DFT results

| Compound | Symmetry | System | Theory | Remark | Result |
|---|---|---|---|---|---|
| CuAuO2 | I4122 | - | DFT-r2SCAN | - | principal EFG component V_zz at the Au site 25.6 ×10²¹ V/m²; η_Q(Au) 0.40 |
| GeSnTe2 | Pnma, No. 62 | - | r2SCAN with spin–orbit coupling | The undoped crystal's own electrons and holes change the coefficient by 10 μV/K or more up to 10¹⁸ per cm³ at 300 K, up to 10¹⁹ at 600 K and up to 10²⁰ at 900 K, and the second set's often at heavier doping and lower temperature too. Those values, of which some even have their sign reversed, hang on the gap, and on giving electrons and holes the same relaxation time. r2SCAN usually makes a gap too narrow. HSE06 gives these bands a gap of 0.47 eV | S_a (undoped, 300 K) 308 μV K⁻¹; S_a (undoped, 600 K) 131 μV K⁻¹; S_a (undoped, 900 K) 56 μV K⁻¹ |
| MnNb4Pt5 | P4/mmm, No. 123 | - | r2SCAN with spin–orbit coupling | - | magnetocrystalline anisotropy constant -0.23 MJ/m³; magnetocrystalline anisotropy (MCA) -0.22 meV per magnetic atom |
| Al3AsTe3 | Cm, No. 8 | - | r2SCAN+rVV10 | - | root-mean-square displacement of Al along one axis at 298 K 0.106 Å; root-mean-square displacement of As along one axis at 298 K 0.096 Å; root-mean-square displacement of Te along one axis at 298 K 0.109 Å |
| IrPd3Y4 | Pmm2, No. 25 | Ir-193 Mossbauer data | DFT-r2SCAN | - | quadrupolar splitting for Ir -2.31 mm/s; principal EFG component V_zz at the Ir site -14.9 ×10²¹ V/m²; η_Q(Ir) 0.18 |
| Au3PtSc4 | Pmmm, No. 47 | - | DFT-r2SCAN | - | principal EFG component V_zz at the Pt site -3.25 ×10²¹ V/m²; η_Q(Pt) 0.54 |
| As2AuBa4Bi2 | C2/m, No. 12 | Au-197 Mossbauer data | r2SCAN+rVV10 | - | quadrupolar splitting for Au -6.78 mm/s; principal EFG component V_zz at the Au site -63.9 ×10²¹ V/m²; η_Q(Au) 0.08 |
| Al0.933Co0.067P | F-43m, No. 216 | randomly substituted solid solution | DFT-r2SCAN | - | mean absolute spin magnetic moment within Co atomic spheres 1.71 μ_B |
| CoGa(111) [Pm-3m] deposited on TlInSe2(100) [I4/mcm] | - | - | r2SCAN+rVV10 with HSE06 band edges | this method failed a lab check: a barrier's change between two metals on one substrate | E_c − E_F at the interface 0.29 eV |
| marcasite FeS2 | - | point defect V_S | DFT-HSE06 | - | charge-state transition level (−2/−1) referenced to the VBM 1.81 eV; charge-state transition level (−2/−1) under the CBM 0.43 eV |
| P2Sr3 | Ia-3, No. 206 | at a temperature of 300 K | r2SCAN+rVV10 | - | cutoff frequency for 50% of the phonon heat transport 28 cm^-1 |
| Al5Fe4Zn | Pmmm, No. 47 | - | r2SCAN with spin–orbit coupling | - | magnetocrystalline anisotropy constant 0.063 MJ/m³; magnetocrystalline anisotropy (MCA) 0.013 meV per magnetic atom |